Calculated properties

Calculations on beta-Mo2ZrO8 (-2.4% uniaxial strain along [010]) with HSE06 yield a computed smallest direct gap of 4.435 eV.
With HSE06, we obtain for SrLiAs (P-6m2) a computed smallest direct gap of 1.505 eV.
With HSE06+D3, we obtain for cubic GeF4 (I-43m) (at 2 GPa) a computed smallest direct gap of 8.237 eV.
With DD-r2SCANH, we obtain for Bi2Ti4O11 (C2/m) (-2% biaxial strain in the (001) plane) a computed smallest direct gap of 4.324 eV.
With r2SCAN+D3(BJ), we obtain for trigonal SnZrHf2Se8 (P3m1) (+3.6% shear strain between [11-20] and [0001]) a computed smallest direct gap of 1.312 eV.
Calculations on orthorhombic ScSbO4 (Cmmm) (on the lattice of ScBiO4) with HSE06 yield a computed smallest direct gap of 2.579 eV.
Calculations on rhombohedral NiSrF6 (R-3m) with LDA yield a computed smallest direct gap of 1.356 eV.
With HSE06+D3, we obtain for Bi2H2ClI3 (P3m1) a computed smallest direct gap of 1.688 eV.
Calculations on Mo3S5Te (Cm) with LDA yield a computed smallest direct gap of 0.872 eV.
With r2SCAN, we obtain for alpha-GeTe (-1.6% biaxial strain in the (10-10) plane) a computed smallest direct gap of 0.694 eV.
Calculations on orthorhombic ScYO3 (Imma) with r2SCAN0 yield a computed smallest direct gap of 6.362 eV.
With HSE06, we obtain for orthorhombic ZrSrO3 (Pnma) (+2.25% shear strain between [010] and [100]) a computed smallest direct gap of 5.326 eV.
With HSE06, we obtain for tetragonal ZnGeP2 (P-4m2) (+3% biaxial strain in the (001) plane, other dimensions held) a computed smallest direct gap of 0.903 eV. Measurements on unstrained ZnGeP2 (chalcopyrite, I-42d) find a smallest direct gap of 2.37 eV (300 K, A transition, pseudodirect material).
With HSE06, we obtain for LuFCl2 (C2/c) (at 16 GPa) a computed smallest direct gap of 6.295 eV.
Calculations on hexagonal BeNaAs (P-6m2) with ωB97X yield a computed smallest direct gap of 6.178 eV.
Calculations on rhombohedral IrKSe2 (R3m) with PBEsol yield a computed smallest direct gap of 0.998 eV.